At the MS-PBEl level, Co substituting for Ni in ZrNiB4 (space group Cmmm) (1 in 4) shows a density of states within about 0.4 eV of the Fermi level of 0.303 states/eV per atom.